Simulation summary

r2SCAN predicts that low-density amorphous InGaZnO4 (mass density 5.24 g/cm³) containing an H_i defect (In–H configuration (1.80 Å), 2.61 Å between H and the closest O, charge state q = -1) (remark: a learned potential made the glass; this method's wavenumbers just missed their lab check) has a largest harmonic wavenumber of the hydrogen vibrations of 1544 cm⁻¹ and a Bader charge of H of -0.43 e.